crystal & system & functional & remark & result \\
\hline
SiHI$_{2}$/CoSi$_{2}$(111) (Si-terminated, Si precoverage 16.1 nm⁻²) & surface cell area 1.12 nm² & optB88-vdW//rev-vdW-DF2 & the same calculation in rev-vdW-DF2 missed its lab check on clean surfaces & formation energy (against HI(g), SiH4(g) and H2(g)) -2.43 eV \\
bare Mo(110) & surface Mo atom (bonded to 10 Mo, and to C and Al of the adsorbate; 0.1 Å above the adsorbate-free surface's top heavy atom) beside the adsorbed product of the step AlMe* → Al* + Me* (earlier: AlMe3 monomer dissociates at its bond to Me, then the fragment gives Me to the face), coverage 0.89 per nm² & r²SCAN ΔSCF on r²SCAN+rVV10 geometries & its lab check passed, but had no case like this; the product may have lower forms & core-level Mo 3d5/2 binding energy (from the Fermi level, calibrated to one measured line) 227.84 eV; core-level Mo 3d5/2 binding-energy shift (relative to the substrate's own line) -0.05 eV; initial-state part of the Mo 3d5/2 shift (relative to the substrate's own line) 0.05 eV; final-state (screening) part of the Mo 3d5/2 shift (relative to the substrate's own line) -0.10 eV \\
interstitial O near the interface of amorphous Al2O3 on amorphous InGaZn4O7 & 0.6 Å into the amorphous InGaZn4O7 from interface 2, bonded to 1 In + 1 O + 1 Zn at charge 0, bonded to 1 Al + 2 In + 1 Zn at charge -2 & r²SCAN & one site in one model; not converged with the cell's size; the same calculation in HSE06 missed its lab check & effective correlation energy U (charge -1) -0.12 eV \\
amorphous SiO$_{2}$ surface model (OH coverage = 4.1 nm⁻²) & band of the umbrella of CH3 bonded to C (one mode per cell) at the reacting site after the step O-H* + Si(nPr)(OMe)3 → O-Si(nPr)(OMe)2* + MeOH, cell area 1.5 nm² & rev-vdW-DF2 & not checked against measurements; one small patch, and a learned potential made the glass; the product may have lower forms & infrared intensity (per cell, field normal to the surface) 0.8 km/mol \\